DFT results

| compound | space group | case | method | result |
|---|---|---|---|---|
| ZrHfSeS5 | Pm, #6 | temperature: 300 K | r2SCAN+rVV10 | frequency below which heat is carried in 100 nm grains (50%) 68 cm-1; frequency below which heat is carried in 100 nm grains (90%) 162 cm-1 |
| SrVO2(PO4) | P21/c | - | r²SCAN | strongest infrared line 917 cm-1; strongest infrared line's intensity 1048 km/mol; total infrared intensity 7488 km/mol; highest polar longitudinal frequency 1168 cm-1 |